Computed values

[DFT (PBEsol)] magnesium gallium selenide in P-42m (remark: doubtful): harmonic mean of the directional hole effective masses = 0.815 m₀
[DFT (PBEsol)] CsZnAs in P63/mmc: harmonic mean of the directional hole effective masses = 0.078 m₀, VRH shear modulus G = 22.34 GPa, Young's modulus E in the Hill approximation = 54.77 GPa, C11 = 86.04 GPa, C12 = 26.48 GPa, C13 = 9.05 GPa
[WC] Ba2HFI2 in P-4m2, 1 + 1 superlattice (remark: doubtful): harmonic mean of the directional hole effective masses = 1.862 m₀
[MS-B86bl] LiNbO3-type zinc metastannate: harmonic mean of the directional hole effective masses = 2.092 m₀
[r2SCAN meta-GGA] NaLiPbGeBr3Cl3 in R3, 1 + 1 superlattice: harmonic mean of the directional hole effective masses = 1.738 m₀
[HSE06 hybrid DFT] TiGeO4 in P21, 4/4 superlattice (remark: doubtful): harmonic mean of the directional hole effective masses = 2.824 m₀
[HSE06 hybrid DFT] LiCuAl2S4 in I-4: harmonic mean of the directional hole effective masses = 1.093 m₀
[DFT (PBEsol)] TiFeIrAl in F-43m (remark: doubtful: the gap is so narrow that the bands may be inverted): harmonic mean of the directional hole effective masses = 0.221 m₀
[DFT (PBEsol)] ordered IrSnSe0.5S0.5 in Pc, 2/2 superlattice (remark: doubtful): harmonic mean of the directional hole effective masses = 0.342 m₀
[SCAN+rVV10] NbSe2H in R3m: harmonic mean of the directional hole effective masses = 1.043 m₀
[PBEsol+D3(BJ)] ordered La2Se1.5S1.5 in Pm, 1/1 superlattice: harmonic mean of the directional hole effective masses = 0.761 m₀
[MN15-L] CsSbS2 in R3m: harmonic mean of the directional hole effective masses = 1.563 m₀
[r2SCAN meta-GGA] ordered Cd0.75Mg0.25Se0.5S0.5 in R3m, 2/2 superlattice: harmonic mean of the directional hole effective masses = 0.414 m₀
[r2SCAN meta-GGA] ordered Rb0.5K0.5NbO3 in Amm2, 1/1 superlattice (remark: doubtful): harmonic mean of the directional hole effective masses = 1.635 m₀
[DFT-LDA] Ag2ScAlO4 in P2/m, 1/1 superlattice: harmonic mean of the directional hole effective masses = 0.879 m₀
[TASK] ordered K0.5Na0.5CuSe in P-3m1: harmonic mean of the directional hole effective masses = 0.289 m₀
[DFT (PBEsol)] yttrium fluoroselenide in C2/m: harmonic mean of the directional hole effective masses = 0.786 m₀
[HSE06 hybrid DFT] InAl2PSb2 in Imm2: harmonic mean of the directional hole effective masses = 0.198 m₀
[DFT (PBEsol)] ordered Ba0.5Ca0.5Se0.25S0.25Te0.5 in Pm, 1/1 superlattice: harmonic mean of the directional hole effective masses = 0.402 m₀
[SG4] MgAsP in C222, 2 + 2 superlattice: harmonic mean of the directional hole effective masses = 0.262 m₀, VRH shear modulus G = 16.19 GPa, Young's modulus E in the Hill approximation = 43.37 GPa, Poisson's ratio (Hill) = 0.340, longitudinal sound velocity v_l (polycrystalline) = 4.525 km/s, polycrystalline transverse sound velocity = 2.229 km/s
[AM05] NaScS2 in P3m1: harmonic mean of the directional hole effective masses = 0.519 m₀
[DFT (PBEsol)] CdZn5S6 in R3: harmonic mean of the directional hole effective masses = 0.416 m₀
[optB88-vdW] Y2H2ClI3 in P3m1: harmonic mean of the directional hole effective masses = 1.169 m₀
[DFT (PBEsol)] RbBrCl2 in R-3m: harmonic mean of the directional hole effective masses = 1.809 m₀